PBE run on Hf3S4Se2, 2D sheet, uniaxial strain of +1% in the sheet plane, transverse to the shortest primitive vector, no Poisson relaxation finished: ionization potential = 5.96 eV
r²SCAN run on GeO, sheet finished: ionization potential = 5.88 eV
PBEsol run on ZnBi2Te4, sheet, on the lattice of MnBi2Te4 finished: ionization potential = 5.11 eV
PBE run on ScBiSb2Te6, 2D sheet, under an in-plane biaxial strain of +1% (remark: doubtful) finished: ionization potential = 4.85 eV
PBEsol+D3(BJ)-ATM+SOC run on ordered InSe0.5S0.5, 2D sheet (remark: doubtful) finished: ionization potential = 6.21 eV
PBEsol run on ordered Sn0.5Ge0.5Bi2Te4, 2D sheet, under an in-plane biaxial strain of +3.6% finished: ionization potential = 5.16 eV
RPBE run on SnTe, 2D sheet, uniaxial strain of +1.5% in the sheet plane, transverse to the shortest primitive vector, no Poisson relaxation (remark: doubtful: the k-points may have missed a band edge, or a crossing of bands) finished: ionization potential = 3.87 eV
PBE run on MoSSe, 2D sheet (remark: doubtful) finished: ionization potential = 5.70 eV
LAK run on ordered Sb2S1.5Te1.5, 2D sheet, under an in-plane biaxial strain of +1% (remark: doubtful) finished: ionization potential = 6.11 eV
HSE06 run on ZnSnBr6, 2D sheet finished: ionization potential = 8.07 eV
r²SCAN+rVV10 run on BiSb3Se2Te4, sheet, -0.8% uniaxial strain in its plane, at right angles to a shortest lattice vector finished: ionization potential = 5.11 eV
LAK run on GeSSe, 2D sheet finished: ionization potential = 5.88 eV
PBE run on MgSn2O3, sheet finished: ionization potential = 4.75 eV
PBEsol run on CdMnCl4, sheet, -2% uniaxial strain in its plane, at right angles to a shortest lattice vector finished: ionization potential = 6.19 eV
LDA run on BO2N, 2D sheet, uniaxially strained in-plane by -1%, normal to a shortest lattice vector (remark: doubtful) finished: ionization potential = 7.77 eV
r²SCAN run on WTe2, 2D sheet finished: ionization potential = 4.87 eV